HSE06 run on CrNbO4 (C2/m), (001) surface, ending in 2 O over Cr, from the bulk band edges finished: ionization potential = 6.93 eV
HSE06 run on strontium yttrium niobate (Sr2YNbO6) (P21/c, monoclinic), (010) slab, top layer O, then O and SrO, from the bulk band edges finished: ionization potential = 7.12 eV
r²SCAN+rVV10 run on Ba5Sb4(001) surface (Cmce, orthorhombic), top layer 2 Ba, then Sb, from the bulk band edges finished: ionization potential = 2.32 eV
r²SCAN+rVV10 run on GeTe2 (I-42d), (001) surface, ending in 2 Te over Ge, from the bulk band edges finished: ionization potential = 5.14 eV
HSE06 run on (H3O)Al(H5O2)F5·2H2O (Pc), (010) surface, ending in half a plane of H4F2 over 2 H, from the bulk band edges finished: ionization potential = 9.63 eV
r²SCAN run on Ca2ZrO4 (Pbam), (010) surface, ending in O over Ca, from the bulk band edges finished: ionization potential = 5.05 eV
HSE06 run on BaMgNiF6(10-10) surface (P-31c, trigonal), top layer a half-occupied layer of Ba2F4, then MgNi, from the bulk band edges finished: ionization potential = 7.51 eV
HSE06 run on BiSb3Te6(0001) surface (R3m, rhombohedral), top layer Te, then Bi, from the bulk band edges finished: ionization potential = 4.96 eV